We ran PET-OMat-S (machine-learned potential) on Cu$_6$BSn$_2$ (space group Fm$\bar{3}$m, cubic) (remark: without LO-TO splitting) and found that its ω$_{max}$(Γ) is 492 cm-1.
We ran PBEsol on ZnCaSrAs$_2$ (space group Cmc2$_1$, orthorhombic) (remark: without LO-TO splitting) and found that its ω$_{max}$(Γ) is 256 cm-1.
When Al$_3$InSb$_2$P$_2$ (space group P3m1, trigonal) is calculated with PET-OMat-S (machine-learned potential) (remark: without LO-TO splitting), the ω$_{max}$(Γ) is 416 cm-1.
When Al$_2$B$_2$P$_3$As (space group P3m1, trigonal) (applied [0001]–[11$\bar{2}$0] shear of +4.5%) is calculated with r²SCAN (remark: without LO-TO splitting), the ω$_{max}$(Γ) is 729 cm-1.
We ran optPBE-vdW on SnAlTi$_2$ (space group I$\bar{4}$m2, tetragonal) (remark: without LO-TO splitting) and found that its ω$_{max}$(Γ) is 298 cm-1.
When PdPtTa$_2$ (space group Cmmm, orthorhombic) is calculated with PBEsol (remark: without LO-TO splitting), the ω$_{max}$(Γ) is 206 cm-1.
We ran r²SCAN on BiBa$_4$Te$_2$Br (space group I4/mmm, tetragonal) (fixed Sr$_4$BiTe$_2$Br cell) (remark: without LO-TO splitting) and found that its ω$_{max}$(Γ) is 143 cm-1.
We ran PBEsol on Al$_3$In$_2$P$_4$Sb (space group Cm, monoclinic) (remark: without LO-TO splitting) and found that its ω$_{max}$(Γ) is 424 cm-1.
We ran PET-OMat-S (machine-learned potential) on GaSc$_2$Mg (space group P4/mmm, tetragonal) (remark: doubtful: it relaxed to a cell whose proportions differ from the given one's by over 8%; without LO-TO splitting) and found that its ω$_{max}$(Γ) is 302 cm-1.
We ran PBEsol on Au2AgZn (space group P4/mmm) (at 6 GPa) (remark: without LO-TO splitting) and found that its ω$_{max}$(Γ) is 194 cm-1.
We ran LDA on Ga$_2$Tl$_2$S$_3$Te (space group P3m1, trigonal) (remark: without LO-TO splitting) and found that its ω$_{max}$(Γ) is 277 cm-1.
When HgNi (space group Pm-3m) (-2.25% biaxial strain in the (001) plane) is calculated with HISS (remark: without LO-TO splitting), the ω$_{max}$(Γ) is 193 cm-1.